Zn3CdIn2P2N8 in P1 by r²SCAN → volume per atom 12 Å3/atom